Calculated properties

## LiCo4Se4 (lithium cobalt selenide) (Pmm2, No. 25)
r2SCAN, from the Fermi surface results
mean free-carrier plasma frequency ωpl: 1.07 eV

## La2AlGe2 (lanthanum aluminum germanide) (Amm2, No. 38)
r2SCAN, from the Fermi surface results
mean free-carrier plasma frequency ωpl: 2.29 eV

## La2RhI2 (lanthanum rhodium iodide) (R-3m, No. 166)
r2SCAN+rVV10, from the Fermi surface results
mean free-carrier plasma frequency ωpl: 2.21 eV

## LiY4RhSi4 (lithium yttrium rhodium silicide) (P21/m, No. 11)
r2SCAN, from the Fermi surface results
mean free-carrier plasma frequency ωpl: 1.39 eV

## CaFe2AsN (Cmcm, No. 63)
PBEsol, from the Fermi surface results
mean free-carrier plasma frequency ωpl: 3.02 eV

## Pa2NiAsP (P63/mmc, No. 194)
r2SCAN, from the Fermi surface results
mean free-carrier plasma frequency ωpl: 0.55 eV